Crystal; Symmetry; System; Theory; Result
Cs₂MgBr₄ (cesium magnesium bromide); Pnma; -; r²SCAN+rVV10; volume 38.2 Å³/atom
Cu₂InAlTe₄ (copper indium aluminum telluride); I-4; (102) surface; r²SCAN+rVV10; E_surf 0.54 J/m2